DFT results

When Ag$_3$Cu$_7$ (R$\bar{3}$m) is calculated with r2SCAN+SOC, the DOS near E$_F$ (about ±0.4 eV) is 0.278 states/eV per atom.